| Formula | Symmetry | System | Theory | Remark | Result |
|---|---|---|---|---|---|
| Ta₂VRu₃ | P6₃/mmc, No. 194 | - | MACE-MPA-0 (machine-learned potential) | - | ΔH_f -0.25 eV per atom |
| Sr₄In₃AuN₄ | I4mm, No. 107 | under biaxial strain of +0.75% in the (001) plane | HSE | - | calculated E_gap 0.00 eV |
| CoNiAs | F4̄3m, No. 216 | - | GGA-PBEsol | - | C44 76.34 GPa; VRH Poisson's ratio 0.398; longitudinal sound velocity v_l (polycrystalline) 5.413 km s⁻¹; transverse sound velocity v_t of the polycrystalline aggregate 2.226 km s⁻¹; Debye characteristic temperature from elastic data 320.8 K |
| Ti₄CuNi | P4/mmm, No. 123 | under an applied pressure of 8 GPa | r²SCAN | - | relative volume change -4.990 % |
| CrPt | Pmma | - | PBEsol+SOC | - | net magnetic moment μ 0.00 μ_B/atom |
| MnOs₆Ga | P6̄m2, No. 187 | - | MACE-MPA-0 (machine-learned potential) | - | bulk modulus B 316 GPa |
| Ca₂TlGaN₂ | P4mm, No. 99 | - | GGA-PBEsol | - | mean atomic volume 17.1 Å³/atom |
| Au₂Cu₂O₃ | I4₁/amd, No. 141 | - | mBEEF | - | calculated E_gap 0.00 eV |
| FeCo2Ni | I-4m2 | -1.6% biaxial strain in the (001) plane | LDA | - | net magnetic moment μ 1.48 μ_B/atom |
| La2Fe4RhB4 | Fmmm | - | mBEEF | - | electronic DOS in a window of about ±0.4 eV centered on the Fermi energy 0.439 states/eV per atom; spin polarization near E_F -26.29 %; largest on-site spin moment 1.600 μ_B |
| Ir3PtAg | R3m | at 2.5 GPa | BLYP | - | electronic DOS in a window of about ±0.2 eV centered on the Fermi energy 1.130 states/eV per atom |
| PdCu₂F₅ | C2/m, No. 12 | - | r²SCAN | doubtful: it includes the strain energy of another functional's geometry | ΔH_f -1.27 eV per atom |